DFT results

Compound & Space group & System & Method & Remark & Result \\
\hline
VSn$_{3}$S$_{8}$ & No. 10 & ε_[100] = +0.75%, uniaxial & PBE+D3(BJ) & - & maximum first-shell bond length around sulfur 2.607 angstrom; mean ε$_{trans}$ -0.269 % \\
Pb8S7Se & P2/m & +1.5% biaxial strain in the (001) plane & DFT-r2SCAN & - & maximum first-shell bond length around sulfur 3.022 angstrom; out-of-plane strain normal to (001) -1.579 % \\
TiSO$_{5}$ & No. 62 & under biaxial strain of -0.8% in the (100) plane & DFT-PBE & - & maximum first-shell bond length around sulfur 1.486 angstrom; out-of-plane strain normal to (100) 0.548 % \\
SrIn$_{2}$S$_{4}$ & No. 66 & - & DFT-PBE & - & maximum first-shell bond length around sulfur 2.576 angstrom \\
In$_{2}$SeS & No. 6 & under biaxial strain of -2.4% in the (001) plane & PBE+D3(BJ) & - & maximum first-shell bond length around sulfur 2.532 angstrom; out-of-plane strain normal to (001) 1.806 % \\
Pb$_{6}$S$_{3}$Se$_{2}$Te & No. 10 & ε_[100] = -3%, uniaxial & DFT-PBEsol & - & maximum first-shell bond length around sulfur 3.048 angstrom; mean ε$_{trans}$ 1.013 % \\
Li12Mn4SO11 & Amm2 & +2% biaxial strain in the (010) plane & DFT-PBEsol & not the ground state & maximum first-shell bond length around sulfur 2.228 angstrom; out-of-plane strain normal to (010) -0.888 % \\
CsGaS$_{2}$-mC16 & - & ε_[010] = -0.5%, uniaxial & DFT-PBE & - & maximum first-shell bond length around sulfur 2.326 angstrom; mean ε$_{trans}$ 0.134 % \\
MgPbS$_{2}$ & No. 59 & ε_[100] = -2%, uniaxial & DFT-PBEsol & - & maximum first-shell bond length around sulfur 3.043 angstrom; mean ε$_{trans}$ 0.561 % \\
CdHg2S3 & Cm & -2% biaxial strain in the (100) plane & DFT-PBEsol & - & maximum first-shell bond length around sulfur 2.539 angstrom; out-of-plane strain normal to (100) 1.930 % \\
Mo$_{2}$S$_{3}$Se & No. 44 & - & PBE+D3(BJ) & - & maximum first-shell bond length around sulfur 2.407 angstrom \\
Mg$_{3}$ZnCd$_{2}$S$_{3}$Se$_{3}$ & No. 8 & ε_[010] = +1.5%, uniaxial & DFT-r2SCAN & - & maximum first-shell bond length around sulfur 2.589 angstrom; mean ε$_{trans}$ -0.523 % \\
lautite (CuAsS) & No. 62 & under biaxial strain of +0.5% in the (010) plane & DFT-r2SCAN & - & maximum first-shell bond length around sulfur 2.293 angstrom; out-of-plane strain normal to (010) -0.373 % \\
Ge$_{5}$S$_{2}$Se$_{3}$ & No. 71 & P = 1 GPa & DFT-PBEsol & - & maximum first-shell bond length around sulfur 2.725 angstrom; relative change in volume ΔV/V$_{0}$ -1.378 % \\
LiFeS$_{2}$O$_{8}$ & No. 12 & under biaxial strain of -1.5% in the (100) plane & DFT-PBEsol & - & maximum first-shell bond length around sulfur 1.507 angstrom; out-of-plane strain normal to (100) 0.525 % \\
WMo$_{3}$S$_{4}$Se$_{4}$ & No. 6 & under biaxial strain of -1% in the (001) plane & rev-vdW-DF2 & - & maximum first-shell bond length around sulfur 2.417 angstrom; out-of-plane strain normal to (001) 0.479 % \\